formula, space group, case, method, remark, density of states within about 0.2 eV of the Fermi level [states/eV per atom]
(1 0 0)-oriented LaRuGe surface, P4/nmm, t_film = 17.2 Å, r²SCAN, -, 0.740
purple plague (AuAl2), Fm-3m, "(3 1 1) slab, t_film = 16.3 Å", LDA, -, 0.410
(1 0 0)-oriented CaPt2AlSi surface, P4/nmm, t_film = 12.4 Å, r2SCAN+SOC, -, 0.456
WCrB2, I41md, -, MGGAC, -, 0.399
(1 1 0)-oriented CaAgGe2 surface, Pnma, t_film = 9.2 Å, GGA-PBEsol, doubtful, 0.343
(1 1 0)-oriented ScRu2Bi surface, Fm-3m, t_film = 9.1 Å, HSE06, doubtful, 0.281
Ti5Te, Cmmm, "(100) surface, 6.0 Å film", MVS, -, 1.210
(1 0 0)-oriented YIr2P2 surface, P4/nmm, t_film = 8.2 Å, HISS, -, 0.196